Calculated properties

## tetragonal Hf-Zr-Zn compound HfZr₂Zn₃ (P4/mmm, #123)
r²SCAN+rVV10 results
formation energy per atom: -0.30 eV atom⁻¹

## CaNiCuSi (P-6m2)
SCAN+rVV10 results
remark: doubtful: it includes the strain energy of another functional's geometry
formation energy per atom: -0.45 eV atom⁻¹

## trigonal indium scandium aluminum nitride (InScAl₆N₈) (P3m1, #156)
r²SCAN results
formation energy per atom: -1.38 eV atom⁻¹

## hexagonal rubidium thallium sulfide (RbTlS₂) (P6̄m2, #187)
GGA-PBEsol results
formation energy per atom: -0.60 eV atom⁻¹

## cubic La-Pd-Pt-Bi compound La₄Pd₃PtBi₄ (P4̄3m, #215)
GGA-PBEsol results
formation energy per atom: -1.00 eV atom⁻¹

## tetragonal titanium zirconium germanide (TiZrGe) (I4/mmm, #139)
MACE-MPA-0 (machine-learned potential) results
formation energy per atom: -0.49 eV atom⁻¹

## rhombohedral RbBiSeTe (R3m, #160)
PET-MAD-S 1.6 (machine-learned potential) results
formation energy per atom: -0.82 eV atom⁻¹

## TiAgAl (P63/mmc)
LDA results
remark: doubtful: it includes the strain energy of another functional's geometry
formation energy per atom: -0.21 eV atom⁻¹